Calculated properties

With r2SCAN, we obtain for Zr2CuAs (Amm2) an absorption of a small sphere in water (400 to 700 nm) of 13 μm²/μm³ and an absorption of a small sphere in water (700 to 1350 nm) of 6.6 μm²/μm³.